DFT results

amorphous HfO2 with 6.7 OH per nm², reaction OctPO3H2 → C8H18O3P* + H* (by O-H scission; OctPO3H2 = octylphosphonic acid), 2.39 nm² cell, gas at 10 Pa by transition-state theory on r²SCAN+rVV10 (remark: this method missed its lab check on sticking probabilities; a lower path may exist; one patch of a glass that a learned potential made; the product can fall back, so it assumes a further step that takes 1 s; with estimated vibrations) → log10 of the site-normalized net reaction rate in s⁻¹ at 150 °C, with competing channels neglected 4.2, log10 of the site-normalized net reaction rate in s⁻¹ at 250 °C, with competing channels neglected 3.6, log10 of the site-normalized net reaction rate in s⁻¹ at 350 °C, with competing channels neglected 2.9, log10 of the site-normalized net reaction rate in s⁻¹ at 450 °C, with competing channels neglected 0.8
bare W(110) slab, HfCl4 adsorbed on a full inhibitor layer of benzoic acid (bound by PhCOOH → C7H5O2* + ½ H2; 2.0 per nm²), simulation cell cross-section 1.48 nm² by transition-state theory on rev-vdW-DF2//r²SCAN+rVV10 (remark: not checked against measurements; the inhibitors move aside, over an unknown barrier; with estimated vibrations) → Arrhenius Ea for molecular desorption at 250 °C 0.62 eV, log10 of the first-order rate constant for molecular desorption in s⁻¹ at 150 °C 10.9, log10 of the first-order rate constant for molecular desorption in s⁻¹ at 250 °C 12.3
methylated amorphous SiO2 (a model of SiOCH), with 2.8 Si-CH3 and 1.4 OH per nm², carrying the product of O-H* + CoCp(CO)2 → O-Co(CO)2* + CpH, reaction Co(CO)2* + H2 → CoH(CO)2* + H* (with that H on an atom that held the fragment), 1.45 nm² supercell, gas pressure 10 Pa by transition-state theory on ωB97M-V//r²SCAN+rVV10 (remark: not checked against measurements; one patch of a glass that a learned potential made; the slab may have a lower form; with estimated vibrations) → decadic logarithm of the rate coefficient in s⁻¹ for reaction out of the adsorbed state at 250 °C 7.7
bare Cu(111) slab, reaction [C4H9S]* + CoCp(CO)2 → C5H5* + [C4H9S]Co(CO)2 (CoCp(CO)2 = dicarbonyl(cyclopentadienyl)cobalt) at a full inhibitor layer of butanethiol (bound by BuSH → C4H9S* + ½ H2; 6.1 per nm²), simulation cell cross-section 1.48 nm² by optB88-vdW//r²SCAN+rVV10 (remark: not checked against measurements; an inhibitor lifts off the surface, over an unknown barrier; from a constrained structure, not a true saddle; its electronic state is in doubt) → transition-state energy referenced to the reactants at infinite separation 3.09 eV, activation barrier from the adsorbed state 3.61 eV
TiN (100), bare, reaction C4H11O3Si* + H2 → Si(nBu)(OH)3 + H* at a full inhibitor layer of butyltrihydroxysilane (bound by Si(nBu)(OH)3 → SiC4H11O3* + ½ H2; 5.6 per nm²), simulation cell cross-section 1.78 nm² by r²SCAN+rVV10 (remark: this method missed its lab check on layers' densities and losses; a higher saddle may lie on the way) → activation barrier from the adsorbed state 2.85 eV, transition-state energy referenced to the reactants at infinite separation 2.82 eV
bare Ru(0001), tricarbonyl(trimethylenemethane)ruthenium adsorbed on a full inhibitor layer of (dimethylamino)dimethyl(3,3,3-trifluoropropyl)silane (bound by SiMe2(C2H4CF3)(NMe2) → SiC7H15NF3* + ½ H2; 1.9 per nm²), less one molecule per cell,, 1.57 nm² cell, gas at 10 Pa by transition-state theory on rev-vdW-DF2//r²SCAN+rVV10 (remark: not checked against measurements; with estimated vibrations) → base-10 logarithm of the equilibrium fractional coverage of the intact adsorbate at 250 °C, without reactions -4.5